Computed values

orthorhombic Co₂TiAg in Pmm2, keeping the Co₂NiAg lattice | DFT-PBEsol | net spin moment: 0.31 μB/atom
FeSe in Cmme, +1.5% biaxial strain in the (001) plane | rev-vdW-DF2 | net spin moment: 0.00 μB/atom
orthorhombic MnCoPtNi in Pmm2 | DFT-PBEsol | net spin moment: 1.49 μB/atom
cubic CsMo₂O₆ in Fd3̄m | DFT (LDA) | net spin moment: 0.00 μB/atom
tetragonal PbMn₂GeO₆ in P4mm | DFT-PBEsol | net spin moment: 0.60 μB/atom
Mn3Co6Ga2Sn in P-3m1 | DFT-PBEsol | net spin moment: 1.10 μB/atom
hcp Co | DFT (LDA) | net spin moment: 1.53 μB/atom [expt.: saturation moment per atom 1.7 μB (hcp)]
orthorhombic FeReO₃F₂ in Cmcm | PBE+U | net spin moment: 0.43 μB/atom
ZnCdNi4O8 in F-43m | DFT-PBEsol | net spin moment: 0.28 μB/atom
tetragonal K₃CrF₇ in P4/mbm | PBE+U | net spin moment: 0.18 μB/atom
GdCl3 in P63/m, +2% uniaxial strain along [0001] | DFT (LDA) | net spin moment: 1.75 μB/atom [expt.: unstrained GdCl3 (P63/m): saturation moment per atom 1.75 μB]
orthorhombic Ir₃Co₅ in Fmm2, ε_biax = -3.6% in the (100) plane | DFT-PBEsol (remark: doubtful) | net spin moment: 0.90 μB/atom
orthorhombic FeMnPdNi in Pmmm, keeping the FePtPdNi lattice | PW91 | net spin moment: 1.90 μB/atom
tetragonal TiVO₄ in I4̄m2, ε_biax = -2.4% in the (110) plane | DFT-PBEsol | net spin moment: 0.15 μB/atom
NiAs-type CrSb | RPBE | net spin moment: 1.42 μB/atom
orthorhombic VTa₂NbO₈ in Cmm2, ε_biax = +2% in the (001) plane | LAK | net spin moment: 0.32 μB/atom